{"compound": "nitrogen adatom on oxygen-precovered rhodium (111) (9.9 × 10¹⁴ O atoms/cm²)", "system": "surface cell area 1.01 nm²", "method": "rev-vdW-DF2", "remark": "the layer rearranges into a higher form than its reference, and a lower one may exist; the search may have missed a lower arrangement of the layer", "shortest N-Rh distance (adsorbate N, surface Rh) [Å]": 1.87}